DFT results

r2SCAN meta-GGA predicts that the cubic AuAg3Se2 (110) surface (I4132) has a surface energy γ of 0.39 J/m². r2SCAN meta-GGA gives the tetragonal Pr2BC2 (103) surface (I4/mmm) a surface energy γ of 1.28 J/m². r2SCAN meta-GGA predicts that the hexagonal Al2RuZr6 (21-31) surface (P-62m) has a surface energy γ of 1.88 J/m². r2SCAN meta-GGA predicts that the tetragonal SnTi2SrO6 (110) surface (I4mm) has a surface energy γ of 0.94 J/m². r2SCAN meta-GGA gives the cubic Sn6TiO8 (551) surface (F-43m) (remark: may be polar) a surface energy γ of 0.39 J/m². r²SCAN+rVV10 gives the trigonal ScBa6LiTe4S6 (11-20) surface (P-3) a surface energy γ of 0.51 J/m². r²SCAN+rVV10 predicts that the monoclinic Mg2LiSbP (10-2) surface (P21) (remark: perhaps lowered by a distortion) has a surface energy γ of 0.63 J/m². DFT (PBEsol) gives the tetragonal HgAgPd2 (213) surface (I4/mmm) a surface energy γ of 1.37 J/m². r2SCAN meta-GGA gives the (105) surface of La2O2Te (I4/mmm) a surface energy γ of 0.76 J/m². r2SCAN meta-GGA predicts that the rhombohedral Sc2BiCsO6 (0001) surface (R-3) (remark: may be polar) has a surface energy γ of 0.73 J/m². r2SCAN meta-GGA gives the trigonal Re6W2B (10-10) surface (P-3m1) a surface energy γ of 2.73 J/m². r2SCAN meta-GGA gives the orthorhombic ordered Cd0.5Zn0.5Sb0.5As0.5 (100) surface (Pca21) a surface energy γ of 0.41 J/m². r²SCAN+rVV10 gives the (10-10) surface of Au2Cd3 (P-3m1) a surface energy γ of 1.01 J/m². r2SCAN meta-GGA gives the tetragonal AuAgPd (001) surface (I41/amd) a surface energy γ of 1.32 J/m². r²SCAN+rVV10 gives the rhombohedral NdTlO3 (11-20) surface (R-3) (remark: perhaps lowered by a distortion) a surface energy γ of 1.03 J/m². r2SCAN meta-GGA gives the (331) surface of zinc-blende InP (F-43m) (remark: may be polar) a surface energy γ of 0.98 J/m². When InP (F-43m) is measured, the surface energy is 0.86 J/m² (single crystal, (110) face, indentation bend fracture).